Simulation summary

According to r2SCAN on HSE06 geometries, Pt_Ga in hexagonal GaN (charge +1, spin 1, about Cs symmetry, nucleus: Ga with 4 N at 1.93 to 1.99 Å, 3.16 Å from the atom with the most spin, mean of 2 alike) (remark: the ground state is unsure) has a quadrupole coupling eQVzz/h of ⁶⁹Ga of 17.3 MHz and a net spin on the atom (in its Voronoi cell) of -0.001 electrons.
According to DD-PBE0 on HSE06 geometries, N on O's site next to interstitial Li in β-Ga2O3 (C2/m) (charge +1, spin 1/2, on the O site with 3 Ga at a mean 1.87 Å, about C1 symmetry, nucleus: Ga with 3 O at 1.83 to 1.86 Å and 1 N at 1.89 Å, 1.89 Å from the atom with the most spin) has a quadrupole coupling eQVzz/h of ⁶⁹Ga of 18.2 MHz and a net spin on the atom (in its Voronoi cell) of -0.001 electrons.